Calculated properties

When thermal ALD of iridium films on Ir(111) from IrCl(CO)3, with CH3OH as the second reactant (doses: 10 Pa for 2 s then 100 Pa for 10 s, with 5 s purges) is calculated with a mean-field microkinetic model on rev-vdW-DF2 (worse than guessing on published processes) (remark: this model missed its lab check; the model has no sink for the precursor's carbon, so any that stays limits growth; by-products leave only because the model's crowding weakens their binding; unlimited, CVD-like growth from an endless supply of gas, with solid C favoured), the net areal density of Ir atoms added per cycle at 300 °C is 22 atoms/nm² and the net areal density of Ir atoms added per cycle at 400 °C is 540 atoms/nm².